Formula & Space group & Method & Remark & Result \\
\hline
Ge2SnSSe2 & P-3m1 & DFT (LDA) & doubtful: it includes the strain energy of another functional's geometry & E$_{form}$ -0.31 eV/atom \\
monoclinic Pb$_{3}$Rb$_{2}$Te$_{5}$ & C2/m & DFT-PBEsol & - & Hill shear modulus 7.85 GPa; Young's modulus (Voigt–Reuss–Hill average) 20.54 GPa; Poisson's ratio from the Hill-averaged bulk and shear moduli 0.308; longitudinal wave velocity of the polycrystalline aggregate 2.156 km s⁻¹; transverse acoustic velocity v$_{T}$ in polycrystalline form 1.135 km s⁻¹; Debye characteristic temperature from elastic data 111.5 K \\